Compound, System, Functional, Remark, ¹⁷⁷Hf Fermi contact hyperfine interaction [MHz], Dipolar ¹⁷⁷Hf hyperfine coupling constant T (A∥ = a_iso + 2T) [MHz]
monoclinic hafnium dioxide, "Ta_Hf–N_i, charge -3, spin 1/2, about C1 symmetry, nucleus: Hf with 7 O at 2.06 to 2.20 Å, 3.38 Å from the atom with the most spin", HSE06, hardly checked against measurements for such a metal; the isotropic part lacks core polarization, 9.62, 0.43